Calculated properties

Q: What does r²SCAN give for an O atom (bonded to 1 In, 1 Ga and 1 Zn; 2.83 Å from the defect) at an O vacancy holding one H (charge +1; as H on metal; the missing O was bonded to 2 In, 1 Ga and 1 Zn; nearest metals Ga at 1.7 Å, In at 2.4 Å, Zn at 2.6 Å, In at 2.8 Å and Zn at 3.2 Å) in amorphous InGaZnO4 (remark: not checked against measurements; a learned potential made the glass; without the cell's charged background, about 0.2 eV higher per unit of positive charge; with the core hole its sign may differ)?
A: The initial-state chemical shift of the O 1s binding energy from its mean in the defect-free film is 0.13 eV and the initial-state oxygen 1s core-electron binding energy minus that of the same atom without the defect is 0.07 eV.